| formula | symmetry | case | method | remark | result |
|---|---|---|---|---|---|
| beta-Ga2O3 | C2/m | Zr_Ga–Zn_Ga, charge +1, spin 1/2, on the Ga site with 4 O at a mean 1.84 Å and the Ga site with 6 O at a mean 2.00 Å, about C1 symmetry, nucleus: Zr with 6 O at 1.97 to 2.21 Å, part of the defect, 4.67 Å from the atom with the most spin | PBEsol on HSE06 geometries | - | quadrupole coupling eQVzz/h of ⁹¹Zr -42.6 MHz; net spin on the atom (in its Voronoi cell) 0.000 electrons |
| amorphous In-Ga-Zn oxide (In:Ga:Zn = 3:2:1) | - | In atom (bonded to 6 O; 2.79 Å from the defect) at interstitial H (charge +1; as a hydroxyl; nearest metals In at 2.3 Å, In at 2.5 Å, In at 2.6 Å, Zn at 2.7 Å and In at 2.8 Å) | DFT (r2SCAN) | such values missed their lab check, which had only other elements; a learned potential made the glass | quadrupole coupling C_Q of ¹¹⁵In 228 MHz; field-gradient asymmetry η 0.44 |
| interstitial Ag near the a-HfO2/a-InGaZn4O7 interface | - | located 3.7 Å inside the amorphous InGaZn4O7 layer from interface 2, coordinated by 4 O at charge +5 and by 3 O + 3 Zn at charge +1 | TASK | one site in one model; includes a wider rearrangement of the stack; involves a charge at which the stack's own anions bond to each other; the defect moves or rebonds away from this site; its depth differs with its charge | effective correlation energy U (charge +3) -0.28 eV; effective correlation energy U (charge +2) 0.23 eV |
| W | Pm-3n | A15 structure, in tension along [110], other stresses relaxed | DFT (r2SCAN) | not checked against measurements; in r2SCAN an instability sets in before the peak | engineering tensile strain at the peak stress 20 % |
| monoclinic HfO2(-111) with hydroxyl coverages of 2.3 OH/nm² (terminal) and 2.3 OH/nm² (bridging) | - | reaction O-H* + VO(OiPr)3 → O-VO(OiPr)2* + iPrOH (first ligand exchange), surface cell area 1.31 nm² | r2SCAN+rVV10 | - | H-O distance at the transition state (a bond that the reaction forms) 1.09 Å; V-O distance at the transition state (a bond that the reaction forms) 1.94 Å; O-H distance at the transition state (a bond that the reaction breaks) 1.37 Å; V-O distance at the transition state (a bond that the reaction breaks) 2.13 Å; lower bound on the transition state's imaginary frequency 80 cm-1 |
| inward diffusion of C at the Si/Ti-terminated C54-TiSi2(131) surface | - | axes a < b < c, 1.4 C atoms/nm², from its most stable site on the surface to that up to 2.15 Å deep | rev-vdW-DF2 | not checked against measurements; the highest saddle may be that of a move along the surface; the saddle leads to a state with a displaced host atom | overall barrier (without zero-point energy) 0.57 eV |
| α-AlF3(01-12), six-coordinated site | - | reaction Al(hfac)2* + F* + Hhfac(g) → Al(hfac)3* + HF(g) at a top Al atom (originally bonded to 6 F), surface unit cell of 1.92 nm² | ωB97M-V//r2SCAN+rVV10 | not checked against measurements; a state may be metastable | reaction energy of the ligand's uptake 1.44 eV |
| Mg3CdTe4 | P-43m | Sn_Cd defect, ordered phase of the alloy | hybrid DFT (HSE06) | - | emission width at 300 K (electron capture at charge +1) 0.35 eV |
| β-Si3N4(0001) terminated with 6.0 NH2 and 6.0 NH groups per nm² | - | reaction Ga-N-H* + TaCl5 → Ga-N-TaCl4* + HCl (next cycle's ligand exchange; following N-H* + GaMe3 → N-GaMe2* + CH4 and then N-GaMe2* + NH3 → N-GaMe(NH2)* + CH4 and then N-GaMe(NH2)* + NH3 → N-Ga(NH2)2* + CH4; the grafted Ga is bonded to one N and one NH2 of the surface), 1.50 nm² surface cell | r2SCAN+rVV10 | - | theoretical gap of the thin slab with its surface states (before the step) 3.74 eV; theoretical gap of the thin slab with its surface states (after the step, with any gaseous product gone) 2.39 eV |
| bare Au(111) following chlorine adsorption, 20.6 × 10¹⁴ cm⁻² Cl added | - | reaction 1/2 Cl2(g) → Cl(surface), surface unit cell of 0.87 nm² | RPBE//r2SCAN+rVV10 | r2SCAN+rVV10 missed its lab check; a lower structure may exist; a rebuilt layer, which a real surface needn't reach | mean reaction energy (from zero up to this coverage) -0.26 eV; mean reaction energy (from 13.7 per nm² up to this coverage) -0.08 eV |
| CoSi | P2_13 | random distribution of interstitial oxygen, concentration of 3.1 per 100 lattice sites, magnetic moments initialized parallel | r2SCAN on PBEsol geometries | this functional tends to overestimate metals' moments | density of states at the Fermi level 0.21 states/(eV atom) |
| surface step Ni(CO)4(ads) → Ni(CO)3(ads) + CO(ads) on Al/Ni-terminated NiAl(110) with a preadsorbed CH3 coverage of 5.3 nm⁻² | - | 0.94 nm² surface supercell | r2SCAN+rVV10//rev-vdW-DF2 | the same calculation in rev-vdW-DF2 missed its lab check on clean surfaces' barriers; any barrier to entering the layer is left out | energy of the transition state relative to the gas-phase reactant -1.83 eV |